At the r2SCAN level, GdLuCu<sub>2</sub>O<sub>2</sub>Te<sub>2</sub> (space group P4mm) shows an electron mass (in the ab plane) of 3.1 m_e and an electron mass (along c) of 1.3 m_e. At the r²SCAN+rVV10 level, CaMgSe2 (space group Cmcm) shows an electron mass (along a) of 0.33 m_e, an electron mass (along c) of 0.43 m_e and an electron mass (along b) of 0.97 m_e.